- rhombohedral BiFeO3 in R3c, -3% biaxial strain in the (0001) plane: PBEsol+SOC max. atomic spin moment m_s 3.587 μB, magnitude of the largest atomic orbital magnetic moment 0.026 μB [experimental value: unstrained BiFeO3 (R3c): ordered moment 3.8 μB (for Fe, approximate)]
- Ba₃NiO₄ in R-3c, uniaxially strained by -1.2% along [11-20]: r2SCAN max. atomic spin moment m_s 1.370 μB, total energy per atom referenced to zero strain 0.925 meV per atom, axial stress under uniaxial loading (tensile positive) -1.363 GPa
- NiSiO3 in R-3, -2.25% uniaxial strain along [0001], other dimensions held: TASK max. atomic spin moment m_s 1.686 μB
- FrOsF₆ in R-3m, -1% isotropic strain within the (10-10) plane: r2SCAN+D3(BJ)-ATM max. atomic spin moment m_s 1.672 μB, total energy per atom referenced to zero strain 0.431 meV per atom, mean biaxial stress (tension positive) -0.369 GPa